Crystal	Space group	System	Functional	Remark	Mean radial displacement of the defect's first coordination shell (positive outward) [Å]	Maximum host-atom displacement Δr_max [Å]
RhPd4	R-3m	neutral Pd vacancy (next to 12 Pd), 35-atom cell	DFT-r2SCAN	-	-0.042	0.050
Cd2Hg2SeTe3	Amm2, no. 38	neutral antisite Se on the Hg sublattice (SeHg), supercell size: 32 atoms	DFT-r2SCAN	-	0.070	0.369
HgZn4Te5	I-4m2, no. 119	neutral Te monovacancy (VTe) (site 2 of 3), supercell size: 30 atoms	DFT-r2SCAN	-	-0.073	0.970
AuCuInSn3	P3m1, no. 156	neutral Cu monovacancy (VCu) (next to 2 In and 6 Sn), supercell size: 36 atoms	DFT-r2SCAN	-	-0.092	0.116
YMn7O12	Im-3, no. 204	neutral O monovacancy (VO), supercell size: 40 atoms	DFT-r2SCAN	not the ground state	-0.051	0.236
NbAu4Ag	P4/mmm, no. 123	neutral Ag monovacancy (VAg), supercell size: 24 atoms	DFT-r2SCAN	-	-0.035	0.052
Sc6Te3SeS2	C2/m, no. 12	neutral antisite Sc on the Te sublattice (ScTe) (site 2 of 2), supercell size: 36 atoms	DFT-r2SCAN	-	-0.041	0.375
Y2HfIr3	P4/mmm, no. 123	neutral antisite Hf on the Y sublattice (HfY), supercell size: 24 atoms	DFT-r2SCAN	-	-0.058	0.120
Nb6Mo5Pt	C2/m, no. 12	neutral antisite Mo on the Nb sublattice (MoNb) (next to 6 Mo, 6 Nb and 2 Pt), supercell size: 24 atoms	DFT-r2SCAN	-	-0.013	0.033
Zr2ZnIn	P4/mmm, no. 123	neutral antisite In on the Zn sublattice (InZn), supercell size: 32 atoms	DFT-r2SCAN	-	0.046	0.070
In4AlPAs4	Cm, no. 8	neutral As monovacancy (VAs) (site 4 of 4), supercell size: 30 atoms	DFT-r2SCAN	-	-0.203	0.702
In8P3As5	R3m, no. 160	neutral As monovacancy (VAs) (site 5 of 5), supercell size: 48 atoms	DFT-r2SCAN	-	-0.344	0.380